At the HSE06-D3(BJ)//r2SCAN+rVV10 level, the ligand transfer O* + COF2 → O-COF* + F*, which hands F to a top In atom (originally bonded to 5 O) on bare bixbyite In2O3(111) (1.78 nm² cell) (remark: not checked against measurements; a barrierless path may exist; a higher saddle may lie on the way; the saddle covers only a later part of the step; the saddle covers only part of the step) shows a reverse barrier of 0.04 eV.
At the r2SCAN level, an O atom (bonded to 3 Ga; 2.64 Å from the defect) at an O vacancy holding one H (charge +1; as H on metal; the missing O was bonded to 2 Ga and 1 Zn; nearest metals Ga at 1.8 Å, Zn at 2.0 Å, Ga at 2.8 Å, Ga at 3.5 Å and Ga at 3.6 Å) in amorphous gallium-zinc oxide (1:1 Ga:Zn) (remark: such values missed their lab check; a learned potential made the glass) shows a quadrupole coupling C_Q of ¹⁷O of 4.06 MHz and a field-gradient asymmetry η of 0.69.
At the r2SCAN+rVV10 level, GaMe3 adsorbed on bare Ru(10-10) (coverage 1.09 per nm², reacted: split into GaCH3 (on Ru) and 2 × CH3 (on Ru), 2 Ga-C bonds opened) (remark: this method missed its lab check; other products may be lower) shows a reactive adsorption energy from the gas (negative if exothermic) of -4.18 eV.
According to PBEsol on r2SCAN geometries, cobalt diffusion by exchange with a vacancy in cubic ScAl (space group #221) (replacing aluminum, with an aluminum-site vacancy as its partner) (remark: the same calculation in r2SCAN missed its lab check; the whole cell distorts, so it may depend on the cell's size; an upper bound) has an activation energy of diffusion at a fixed vacancy concentration of 2.38 eV.
At the r2SCAN+rVV10 level, CF4 on bare La2O3(0001) in its hexagonal polymorph (undissociated, 0.83 molecules/nm²) shows a shortest bond from adsorbate F to surface La of 2.96 Å and a largest change in C-F bond length on adsorption of 0.011 Å.
At the harmonic transition-state theory on r2SCAN+rVV10//rev-vdW-DF2 level, the reaction Cu(hfac)(cod)* → Cu(cod)* + hfac* on Al-terminated θ-CuAl2(001) precovered with 1.6 CH3CH(CH2)CH3 per nm² (1.83 nm² cell, cod: 1,5-cyclooctadiene, hfac: hexafluoroacetylacetonate) (remark: the same calculation in rev-vdW-DF2 missed its lab check on clean surfaces' barriers; the surface itself rearranges; an adsorbed state may be short-lived; it may split as it lands; the layer has a lower arrangement that the search missed; the layer rearranges into a lower form than its reference; no saddle was found on the path; may be too fast, as any rise to the separated fragments isn't counted) shows a log10 of the forward rate constant in s⁻¹ (200 °C) of 10.9, a log10 of the forward rate constant in s⁻¹ (300 °C) of 11.3 and a log10 of the forward rate constant in s⁻¹ (400 °C) of 11.7.
At the RPBE//r2SCAN+rVV10 level, the reaction Si-H* + GeBr4 → Si-GeBr3* + HBr (ligand exchange on a hydrogen-ended surface) on Si(100)-(2×1) with a monolayer of hydrogen (one H on every dimerized Si) (lateral cell size 1.18 nm²) (remark: not checked against measurements) shows an activation barrier (from the adsorbed state) of 2.01 eV, a transition-state energy (relative to the separated reactants) of 2.38 eV, a reverse barrier (from the adsorbed products) of 1.95 eV and an overall barrier (largest rise from any state to a later one, desorption included) of 2.38 eV.
According to rev-vdW-DF2, an ordered monolayer of the thiol C11H25NS (R-SH → RS* + H*, R = 11-aminoundecyl, H* on a surface anion) on bare anatase TiO2(101) (2.58 molecules per nm², 1 per cell) (remark: protons moved, so the layer isn't quite the equation's product) has a number of gauche bonds in the tails of 0 per cell, a mean number of bonds to the surface of 1 per molecule and a bond length from the molecule's S to the surface's Ti of 2.70 Å.
According to TASK on r2SCAN geometries, wurtzite CdSe (P63mc) with Al on 6.25% of the Cd sites (1.1×10²¹ cm⁻³) (periodic array of neutral dopants, at the undoped r2SCAN+rVV10 lattice, no spin-orbit coupling) (remark: the same calculation in HSE06 missed its lab check) has an optical effective mass along c (undoped host with as many electrons in rigid bands) of 0.441 m_e and an optical effective mass perpendicular to c (undoped host with as many electrons in rigid bands) of 0.492 m_e.
According to PBEsol ΔSCF on HSE06 geometries, a C atom (bonded to 1 C at 1.65 Å and 3 Si at 1.92 to 1.94 Å; bonded to the added C; 7.0 Å into the 4H-SiC from the other interface) at C on Si's site (charge 0; 6.8 Å into the 4H-SiC from the interface) in a stack of SiO2/4H-SiC(11-20) system with nitrogen incorporation (remark: atoms' shifts narrowly missed their lab check; one small model of the interface) has a core-level C 1s binding-energy shift (relative to the same atom without the defect) of 0.64 eV, an initial-state part of the C 1s shift (relative to the same atom without the defect) of 0.75 eV and a final-state (screening) part of the C 1s shift (relative to the same atom without the defect) of -0.11 eV.
According to PBEsol, rocksalt SrO with 8 Sr replaced by Ba in a supercell of 16 formula units (constant-strain, single-domain values at 0 K for one stress-free quasirandom P1 structure, pseudocubic axes ordered a ≤ b ≤ c) (remark: the same calculation in r2SCAN+rVV10 missed its lab check) has a lowest principal static permittivity of 48.4, a middle principal static permittivity of 57.6 and a highest principal static permittivity of 78.8.
At the PBEsol (partly with r2SCAN force constants) + T-matrix and Boltzmann transport level, interstitial Mg in zinc-blende InAs (space group F-43m) (charge +2, no free-carrier scattering) (remark: the same calculation in r2SCAN missed its lab check on dopants that give free carriers; the defect's scattering is probably a little low; the host's gap nearly or wholly closes in this functional) shows a threshold defect concentration (lowering the lattice thermal conductivity at 300 K by 10%) of 1.8e+19 cm⁻³ and a threshold defect concentration (lowering the lattice thermal conductivity at 300 K by 50%) of 3.8e+20 cm⁻³.
According to ωB97X-D3(BJ), the gas-phase reaction Rh(C2H4)2(acac) + H2S → RhH(C2H4)2(acac)(SH) (acac: acetylacetonate) has a Hirshfeld charge on the Rh in the first reactant of 0.36 e, a S-H distance (reacting bond in the second reactant) of 1.34 Å, a S-H Mayer bond order (reacting bond in the second reactant) of 0.99 and a Hirshfeld charge on the S in the second reactant of -0.13 e.
According to r2SCAN, an O atom (bonded to 1 In and 2 Ga; 2.67 Å from the defect) at an O vacancy (charge 0; the missing O was bonded to 3 Ga; nearest metals Ga at 1.9 Å, Ga at 2.2 Å, Ga at 2.4 Å, Ga at 2.6 Å and Ga at 3.9 Å) in amorphous indium-gallium oxide (1:5 In:Ga) (remark: not checked against measurements; a learned potential made the glass; with the core hole its sign may differ) has an initial-state O 1s binding-energy shift (relative to its element's mean in the defect-free film) of -0.34 eV and an initial-state O 1s binding-energy shift (relative to the same atom without the defect) of 0.04 eV.
At the r2SCAN level, a freestanding 1.04-nm-thick (0001)-oriented thin film of trigonal Pt2Al3 (space group #164) (10 atomic planes, both surfaces ending in Al 0.97 Å above the adjacent Pt plane as cut) (remark: not checked against measurements) shows an excess energy over the bulk crystal (0 K) of 0.309 eV/atom and an excess energy per nominal surface area (0 K) of 1.61 J/m².
According to HSE06, fluorine replacing carbon next to a fluorine interstitial (F_C–F_i) in 4H-silicon carbide (space group #186) (quasi-cubic C site, spin moment 1 μB in charge state +1 and 0 μB in charge state 0) (remark: such values missed their lab check) has a relaxation energy (charge +1, from the geometry of charge 0) of 0.15 eV, a Huang Rhys factor (charge +1, from the geometry of charge 0) of 1.9, an effective phonon energy (charge +1, along the +1/0 configuration coordinate) of 50 meV, a relaxation energy (charge 0, from the geometry of charge +1) of 0.14 eV, a Huang Rhys factor (charge 0, from the geometry of charge +1) of 1.9 and an effective phonon energy (charge 0, along the +1/0 configuration coordinate) of 48 meV.
According to harmonic transition-state theory on optB88-vdW//rev-vdW-DF2, the O-transfer step from adsorbed N2O to the Pt(111) surface, N2O* → N2* + O* (remark: the same calculation in rev-vdW-DF2 missed its lab check on barriers) has a log10 of the forward rate constant in s⁻¹ (200 °C) of 8.4, a log10 of the forward rate constant in s⁻¹ (300 °C) of 9.0, a log10 of the forward rate constant in s⁻¹ (400 °C) of 9.4, a log10 of the backward rate constant in s⁻¹ (300 °C, per site at unit coverages) of -5.9 and a log10 of the reaction probability per collision from the gas (300 °C) of -4.3.
According to HISS, a Si3≡Si• dangling bond near the HfSiO4/Si(001) interface (0.5 Å into the Si from interface 2, the lower (001) face of Si against HfSiO4, total charge 0, reaction: Si• + H2 → Si-H + H) (remark: one path at one site in one model; an end point may not be fully relaxed; the same calculation in HSE06 missed its lab check) has a reaction energy from separated reactants to separated products of 1.01 eV.
At the r2SCAN level, iron replacing aluminum (Fe_Al) in aluminum arsenide (AlAs) (lowest-energy configuration for each charge state) (remark: not checked against measurements) shows an isotropic principal value of the elastic dipole (positive if it expands the crystal) (charge 0) of -0.4 eV.
At the binary-encounter-Bethe (BEB) theory on G0W0 levels//ωB97X-D3(BJ) level, gaseous PMe2(OiPr) (name: isopropoxydimethylphosphine) (remark: not checked against measurements) shows an electron energy at the peak of the ionization cross section of 72 eV.
According to r2SCAN, Mn substituting for Ni at the coincidence interface of Si-terminated NiSi2(111) with O-terminated α-quartz SiO2(0001) (area per solute 0.88 nm², supercell with 7:4 surface cells, rotation angle 19.1°, in-plane strains in SiO2 of 2.4% and 2.4%) (remark: not checked against measurements; an idealized interface, with no sites tried inside the SiO2; the partner has distorted) has a segregation energy from a substitutional site in bulk NiSi2 (negative if bound) (most stable site) of 0.62 eV.
According to harmonic transition-state theory on r2SCAN+rVV10//rev-vdW-DF2, the dissociation of adsorbed SiH4 into adsorbed SiH3 and H on the Cl-covered, Si-terminated CoSi2(111) surface (9.9 Cl nm⁻²) (lateral cell area: 1.12 nm²) (remark: the same calculation in rev-vdW-DF2 missed its lab check on clean surfaces' barriers; the surface itself rearranges; the layer has a lower arrangement that the search missed; the layer rearranges into a higher form than its reference, and a lower one may exist; may include a further rebuilding of the surface) has a log10 of the forward rate constant in s⁻¹ (200 °C) of -10.5, a log10 of the forward rate constant in s⁻¹ (300 °C) of -6.9 and a log10 of the forward rate constant in s⁻¹ (400 °C) of -4.3.
At the HSE06 on r2SCAN geometries level, an O atom (bonded to 1 In and 2 Ga; 2.47 Å from the defect) at an O vacancy holding one H (charge -1; as H on metal; the missing O was bonded to 2 In and 1 Ga; nearest metals In at 1.6 Å, Ga at 2.4 Å, In at 2.4 Å, Ga at 2.8 Å and Zn at 3.1 Å) in amorphous In-Ga-Zn oxide (In:Ga:Zn = 2:3:1) (remark: such values missed their lab check; a learned potential made the glass; metals trap two of the electrons, and in HSE06 such forms are almost never as stable as charge +1) shows a quadrupole coupling C_Q of ¹⁷O of 6.06 MHz.
According to HSE06, lanthanum replacing hafnium next to lanthanum replacing zirconium (La_Hf–La_Zr) in ordered Hf0.5Zr0.5O2 (space group #7) (polar orthorhombic phase, Hf and Zr in alternate (001) planes, charge -1, spin 1/2, about C1 symmetry, nucleus: O with 2 Hf at 2.14 to 2.21 Å, 1 O at 2.26 Å and 1 Zr at 2.26 Å, with the most spin) (remark: this charge is never the stable one; the defect's images may have set the spin's place) has a net p spin on the atom (in its PAW sphere) of 0.469 electrons.